DFT (PBEsol) gives Ag4AuSnSb2 (P-4m2) a density of states within about 0.4 eV of the Fermi level of 0.340 states/eV per atom.
DFT-LDA predicts that Mg2Ge2SbAs2P (#5) has a volume of 24.6 Å³/atom.
DFT (PBEsol) gives Co2Zr3Si4 (C2/m) a bulk modulus of 171 GPa.
r2SCAN meta-GGA predicts that a (110)-oriented BaAg3Sb2 surface (#12) (4.4-Å-thick slab) (remark: doubtful: the gap is so narrow that the bands may be crossed or inverted) has a calculated smallest direct gap of 0.101 eV.
r²SCAN+rVV10 gives SnSCNF (#62) a calculated band gap of 2.95 eV.
HSE06 hybrid DFT gives Nb substituting for Ta in K4Ta3BiO12 (Im-3m) (1 in 6) (remark: doubtful: it includes the strain energy of another functional's geometry) a substitution energy of 0.78 eV.
PBEsol+DMFT predicts that a neutral Au vacancy in TiFe4Au (F-43m) (24-atom cell) has a largest lasting moment of a d shell in the paramagnet of 1.385 μB and a largest instantaneous moment of a d shell of 2.159 μB.
r²SCAN+D3(BJ)-ATM gives a P atom occupying an As lattice site (PAs) in Rb2SnAs2 (#72) (substitution level 1/12) (remark: doubtful: it includes the strain energy of another functional's geometry) a substitution energy of 0.17 eV.
rev-vdW-DF2 predicts that a neutral Pt vacancy in Y5Rh2Pt (Fmmm) (32-atom cell, from the pure elements) (remark: doubtful: it includes the strain energy of another functional's geometry) has a defect formation energy of 3.63 eV.
DFT (PBEsol) predicts that Pb substituting for Ag (site 2 of 2) in MgAg2SnTe4 (I-4) (1 in 8) (remark: doubtful) has a substitution energy of 0.29 eV.
BEEF-vdW predicts that the (11-20) surface of RbCaCl3 (R3c) (3.8 Å film) has an ionization energy of 6.96 eV.
HSE03 predicts that Ca12GaAu15 (#148) has a density of states within about 0.4 eV of the Fermi level of 0.393 states/eV per atom.